Computed values

formula	space group	case	method	remark	result
α-Al2O3	No. 167	Pt(Al) center, charge -2, spin 1/2, about C1 symmetry, nucleus: O with 4 Al at 1.86 to 1.99 Å, 2.82 Å from the atom with the most spin	hybrid DFT (HSE06)	this charge is never the stable one	Fermi contact hyperfine coupling a_iso of ¹⁷O -4.86 MHz; anisotropic part b of the ¹⁷O hyperfine interaction (A∥ = a_iso + 2b) -1.41 MHz; ¹⁷O NQCC 2.47 MHz; EFG asymmetry parameter η 0.41; local spin population from Voronoi analysis 0.006 electrons; integrated s spin density inside the atomic PAW sphere 0.001 electrons
baddeleyite-type HfO2	-	Mg(Hf)–Ta(Hf) pair, charge 0, spin 1/2, about C1 symmetry, nucleus: O with 1 Mg at 2.16 Å and 2 Hf at 2.17 to 2.23 Å, with the most spin	r2SCAN on HSE06 geometries	this charge is never the stable one; in a test radical the isotropic part was over 25% off the all-electron value	Fermi contact hyperfine coupling a_iso of ¹⁷O -91.2 MHz; anisotropic part b of the ¹⁷O hyperfine interaction (A∥ = a_iso + 2b) -117 MHz
monoclinic ZrO2	No. 14	La(Zr)–N(O) pair, charge +1, spin 1/2, on the O site with 3 Zr at a mean 2.09 Å, about C1 symmetry, nucleus: O with 3 Zr at 2.08 to 2.17 Å, 2.62 Å from the atom with the most spin	r2SCAN on HSE06 geometries	in a test radical the isotropic part was over 25% off the all-electron value	Fermi contact hyperfine coupling a_iso of ¹⁷O -7.44 MHz; anisotropic part b of the ¹⁷O hyperfine interaction (A∥ = a_iso + 2b) -5.54 MHz